Q: What does r²SCAN+D3 give for the (01-12) surface of LiBe2NOF6 in P3121?
A: The surface energy is 0.40 J/m2.

Task: estimate the r²SCAN+rVV10 result for Pt₅Hf₄GeS₂₀ in C2/m.
Answer: bulk modulus 42 GPa

Q: What does r²SCAN give for ScZrInN in P6₃mc?
A: The resistivity at 300 K of a square wire 8 nm wide in r2SCAN is 20.5 μΩ cm.

In experiments on LuPO4 (I41/amd), the density is 6.5 g/cm³ (single crystal, Ce-activated).
Task: estimate the r²SCAN result for LuPO4 in Cmcm.
Answer: density 6.42 g/cm³, energy above competing phases 35 meV/atom and cohesive energy 6.37 eV/atom

Task: estimate the r²SCAN result for ZnInSe₂ in P3m1.
Answer: density 5.13 g/cm³ and cohesive energy 2.93 eV/atom

Q: What does vdW-DF3-opt2 give for Cs₂LaS₂ in R-3m?
A: The formation energy is -1.56 eV/atom.

Task: estimate the HSE06 result for InAlAs₂ in Pna2₁.
Answer: calculated band gap 1.60 eV

Q: What does r²SCAN+rVV10 give for Tl₄Si₂Te₅Se in C2?
A: The density is 6.25 g/cm³, the energy above competing phases is 44 meV/atom and the cohesive energy is 3.13 eV/atom.

Q: What does r²SCAN+U give for ZnTaMo₃O₈ in P2₁ (remark: the magnetic order is undecided)?
A: The net magnetic moment is 0.00 μB/atom.

Task: estimate the r²SCAN result for MoCoB in Pnma.
Answer: resistivity at 300 K of a square wire 8 nm wide in r2SCAN 55.9 μΩ cm

Q: What does PBEsol give for the (221) surface of L12 PdCu3 in Pm-3m?
A: The work function is 4.75 eV.

Task: estimate the r²SCANh result for CaMo₂O₇ in P2₁.
Answer: net magnetic moment 0.00 μB/atom

Q: What does r²SCAN give for Bi₂SnS₄ in R-3m?
A: The net magnetic moment is 0.00 μB/atom.

Task: estimate the HSE06 result for chalcopyrite CdSiAs₂.
Answer: volume 24.0 Å³/atom

Task: estimate the r²SCAN result for MgAl₅ in P6₃/mmc.
Answer: volume 16.9 Å³/atom

Task: estimate the r²SCAN result for Zr₄Si₇ in P-4m2.
Answer: net magnetic moment 0.00 μB/atom

Task: estimate the r²SCAN+D4 result for Zr₂PTe₂ in R-3m.
Answer: formation energy -1.29 eV/atom

Task: estimate the r²SCAN result for Tl2GaGe2Si2BO12 in I-4 (temperature: 100).
Answer: lattice thermal conductivity along c at 100 K by the Boltzmann equation in r2SCAN 0.88 W/(m K)

Task: estimate the r²SCAN+rVV10 result for GeSiO4 in Cmmm.
Answer: bulk modulus 289 GPa

Q: What does HSE06 give for RaCu₂SnTe₄ in P3₁21?
A: The calculated band gap is 0.96 eV.

Q: What does r²SCAN+rVV10 give for Rb₆PdH₂ in I4/mmm (remark: the magnetic order is undecided)?
A: The net magnetic moment is 0.03 μB/atom.

Task: estimate the r²SCAN+U result for double perovskite Ba₂NiMoO₆.
Answer: shear modulus 77 GPa and Young's modulus 195 GPa

Q: What does HSE06 give for NaAlF4 in Cmcm?
A: The calculated band gap is 9.27 eV.

Task: estimate the r²SCAN result for La₂YGa₃Al₂O₁₂ in I4₁/acd (temperature: 300).
Answer: lattice thermal conductivity along c at 300 K by the Boltzmann equation in r2SCAN 7.47 W/(m K)

Task: estimate the r²SCAN+rVV10 result for Cs₂W₃Mo₃Se₆ in P-6.
Answer: shear modulus 21 GPa and Young's modulus 52 GPa

Task: estimate the Boltzmann transport at a constant relaxation time (r²SCAN's bands fitted to HSE06's, with spin-orbit coupling) result for Tl₂Ga₄Te₉ in P4/m (temperature: 600, bands: hse06, doping: 19).
Answer: Seebeck coefficient with 10¹⁹ electrons per cm³ at 600 K from the bands alone -330 μV/K, conductivity mass with 10¹⁹ electrons per cm³ at 600 K 0.31 mₑ, complexity factor with 10¹⁹ electrons per cm³ at 600 K 3.0, peak power factor with electrons at 600 K for 10 fs 21.5 μW/(cm K²), peak power factor with electrons at 600 K for 10 fs along the best axis 22.1 μW/(cm K²) and ratio of the best axis's peak power factor with electrons at 600 K to the worst axis's at that doping 1.1

Task: estimate the r²SCAN result for LiSbP₂S₆ in R3.
Answer: net magnetic moment 0.00 μB/atom

Task: estimate the r²SCAN result for the (100) facet of GaSnSbO₆ in P4₂nm.
Answer: surface energy 1.42 J/m2

Task: estimate the r²SCAN, for the best-conducting or the mean polarisation result for La₂Ge₃Te₅Se₅ in Pmn2₁ (wavelength: 633, thickness: 10) (remark: above a zero of ε1 at 2.16 eV that is too damped to count).
Answer: energy of the lowest plasmon for the best-conducting or the mean polarisation 16.50 eV

Q: What does r²SCAN give for CsB₂PO₆ in Pna2₁?
A: The net magnetic moment is 0.00 μB/atom.

Q: What does HSE06 give for AgAu2Ge2Si3P6 in I-42m?
A: The calculated band gap is 0.78 eV.

Q: What does r²SCAN with the gap of HSE06, with independent particles give for Ba3Bi2O6 in I4/mmm?
A: The film's extinction coefficient k at 248 nm is 0.82 and the film's refractive index n at 248 nm is 2.32.